Calculated properties

DFT-HSE06 run on c-In2O3, Zn–Si complex (ZnIn–SiIn), charge +1, spin 1/2, on the In site with 6 O at a mean 2.19 Å and the In site with 6 O at a mean 2.19 Å, about C1 symmetry, nucleus: In with 6 O at 2.14 to 2.41 Å, 2.19 Å from the atom with the most spin (remark: a lower, rearranged state exists; the isotropic part lacks core polarization) finished: principal ¹¹⁵In hyperfine coupling constant of smallest magnitude = -85.6 MHz, intermediate-magnitude principal value of the ¹¹⁵In hyperfine tensor = -88.3 MHz, ¹¹⁵In hyperfine A-tensor eigenvalue with the largest absolute value = -89.4 MHz